Simulation summary

crystal  symmetry  case  functional  remark  result
Pd2Hf2Te7Cl  P-3m1  middle pair  MACE-MPA-0 (machine-learned potential)  doubtful: it includes the strain energy of another functional's geometry  E_int of the pair (< 0 for attraction) 0.975 eV
NaMg2AlSeS3  Cm  -  PET-MAD-S 1.6 (machine-learned potential)  -  E_f -1.49 eV atom⁻¹
Ti2ZrHf3N4  Cm  -  DFT (r2SCAN)  -  volume per atom 13.1 Å³ per atom
Ti4As3  I-43d  Ti_As^{0}, supercell of 28 atoms, under arsenic-rich conditions  PET-OMat-S (machine-learned potential)  -  energy of formation 4.66 eV
Sc3As2  Pnma  (010) surface, 5.8 Å film  r2SCAN+D3(BJ)  -  work function 3.58 eV
NbIrCu4  F-43m  neutral Cu-on-Ir antisite, 24-atom cell  WC  -  average DOS within approximately ±0.4 eV of the Fermi level 0.446 states/eV per atom
Mg4Pt2GaSi  P-6m2  -  MACE-MPA-0 (machine-learned potential)  -  B0 95 GPa
Cu2SnCl6  R-3  -  vdW-DF-cx  -  VRH shear modulus G 11.93 GPa; modulus of elasticity (Hill average) 30.42 GPa; single-crystal elastic constant C11 55.77 GPa; single-crystal elastic constant C12 23.71 GPa; single-crystal elastic constant C13 8.89 GPa